Simulation summary

BiSe (space group P21/c) by LDA (remark: doubtful: it includes the strain energy of another functional's geometry) → energy relative to the P-3m1 structure 136.4 meV/atom
tin silicide SnSi2 (space group Fm-3m) by PET-OMAD-S (machine-learned potential) → energy relative to the P-3m1 structure 541.8 meV/atom
ordered Sc0.5Al0.5N (space group I41/amd) by LDA → energy relative to the P-3m1 structure 41.47 meV/atom
bismuth monotelluride (BiTe) (space group R-3m) by PET-OMat-S (machine-learned potential) (remark: doubtful: it includes the strain energy of another functional's geometry) → energy relative to the P-3m1 structure 129.8 meV/atom
zincblende Si0.5Sn0.5 by GFN1-xTB (tight binding) → energy relative to the P-3m1 structure 127.7 meV/atom
cadmium manganese telluride CdMnTe2 (space group P4/mmm) by r2SCAN (remark: not the ground state; doubtful: it includes the strain energy of another functional's geometry) → energy relative to the P-3m1 structure 6.13 meV/atom
Pr2O3 (space group P6/mmm) by MACE-MPA-0 (machine-learned potential) → energy relative to the P-3m1 structure 164.7 meV/atom
ordered CdSe0.5Te0.5 (space group P-4m2) by PBE+D3(BJ) (remark: doubtful: it includes the strain energy of another functional's geometry) → energy relative to the P-3m1 structure -70.72 meV/atom
rock-salt ScSe (space group Fm-3m) by LDA (remark: doubtful: it includes the strain energy of another functional's geometry) → energy relative to the P-3m1 structure -177.3 meV/atom
hexagonal nickel(II) sulfide, P63/mmc symmetry prior to optimization by MACE-MPA-0 (machine-learned potential) → energy relative to the P-3m1 structure 0.00 meV/atom